Computed values

crystal & symmetry & case & theory & remark & result \\
\hline
monoclinic HgIn2Te2Se2 & P2 & - & mBEEF & - & E_f -0.44 eV/atom \\
hexagonal MoRuGe & P-6m2 & - & HSE06 & - & incompressibility 266 GPa \\
AlW3 & P4/mmm & - & HSE06 & - & density of states within about 0.2 eV of the Fermi energy 0.529 states/eV per atom; average Fermi velocity 6.194 10⁵ m/s \\
rhombohedral Pb3HgSe2Te2 & R-3m & - & AM05 & - & computed band gap 0.27 eV \\
monoclinic Ta5Pt & C2/m & - & SevenNet-0 (machine-learned potential) & - & Hill-averaged shear modulus G_H 20.59 GPa; Hill Young's modulus E_H 59.81 GPa; Poisson's ratio ν_H in the Hill approximation 0.452; v_L (polycrystal) 3.725 km s⁻¹; polycrystalline transverse sound velocity 1.098 km s⁻¹; Debye characteristic temperature from elastic data 142.7 K \\
orthorhombic Cu2In & Cmcm & - & r2SCAN & - & lowest zone-center optical phonon frequency (negative if imaginary) 79.49 1/cm \\
monoclinic CsVI6 & C2/m & - & TASK & - & net spin moment 0.12 μ_B/atom \\
monoclinic cadmium pyroantimonate (Cd2Sb2O7) & C2/m & - & SevenNet-0 (machine-learned potential) & - & Hill-averaged shear modulus G_H 21.37 GPa; Hill Young's modulus E_H 58.55 GPa; Poisson's ratio ν_H in the Hill approximation 0.370; v_L (polycrystal) 4.397 km s⁻¹; polycrystalline transverse sound velocity 1.998 km s⁻¹; Debye characteristic temperature from elastic data 264.1 K \\
cubic MgHfIrAl & F-43m & - & SevenNet-0 (machine-learned potential) & - & cell volume per atom 17.4 A^3/atom \\
tetragonal SrAuZnGa2 & I-4m2 & - & rVV10 & - & density of states within about 0.2 eV of the Fermi energy 0.461 states/eV per atom \\
CuSnBi & F-43m & - & OFR2 & - & E_f 0.12 eV/atom \\
hexagonal boron nitride & - & uniaxial [1-100] strain of +3.6% & rev-vdW-DF2 & - & E_strain 28.65 meV atom⁻¹; σ (uniaxial, tension positive) 28.22 GPa \\
tetragonal Ca2RuNiGe2 & P-4m2 & - & WC & - & density of states within about 0.2 eV of the Fermi energy 0.643 states/eV per atom \\
trigonal CaScAu2Ga2 & P-3m1 & - & PET-OMAD-S (machine-learned potential) & without LO-TO splitting & highest-frequency Γ mode without LO–TO splitting 218 1/cm \\
orthorhombic FeNi4 & Immm & +3% (100) biaxial strain, out-of-plane dimension fixed & AM05 & - & computed band gap 0.00 eV \\
Ta3NbPd4 & I4/mmm & - & r2SCAN & - & density of states within about 0.4 eV of the Fermi energy 0.688 states/eV per atom; maximum zone-centre phonon frequency ω_max of the modelled cell 225.8 1/cm; ΔH_mix relative to NbPd (P4/mmm) and TaPd (P4/mmm) -1.888 meV atom⁻¹ \\
rhombohedral caesium azide (CsN3) & R-3m & - & LDA & - & cell volume per atom 24.8 A^3/atom \\
trigonal Hf3TaAl2C2 & P3m1 & - & PBEsol & - & E_f -0.70 eV/atom \\
rhombohedral Ga6AlP3Sb4 & R3m & - & PET-OMAD-S (machine-learned potential) & - & elastic tensor component C44 26.99 GPa; Poisson's ratio ν_H in the Hill approximation 0.282; Vickers hardness (empirical model) 4.533 GPa; v_L (polycrystal) 4.489 km s⁻¹; polycrystalline transverse sound velocity 2.474 km s⁻¹; Debye characteristic temperature from elastic data 281.5 K \\
tetragonal SrAlAgSn2 & I-4m2 & - & PET-OMat-S (machine-learned potential) & - & cell volume per atom 26.7 A^3/atom \\
tetragonal La4Pd3O8 & I4/mmm & - & PBEsol & - & lowest zone-center optical phonon frequency (negative if imaginary) 21.73 1/cm \\
monoclinic GaSb2BP4 & Pm & - & PET-OMat-S (machine-learned potential) & - & lowest zone-center optical phonon frequency (negative if imaginary) 57.26 1/cm \\
Ga4N2PAs & R3m & - & MACE-MPA-0 (machine-learned potential) & - & E_f -0.18 eV/atom \\
LiCuZnSnS2Se2 & P1 & - & LDA & doubtful: it includes the strain energy of another functional's geometry & E_f -0.66 eV/atom \\